Simulation summary

Calculations on the (O_i + Ti_Zr) complex in baddeleyite (ZrO2) (charge +1, spin 1/2, about C1 symmetry, nucleus: Zr with 8 O at 2.05 to 2.78 Å, 2.78 Å from the atom with the most spin) with DD-PBE0 on HSE06 geometries (remark: the isotropic part is numerically unsure by about 3 MHz; the isotropic part lacks core polarization) yield an a_iso(⁹¹Zr) of -3.34 MHz.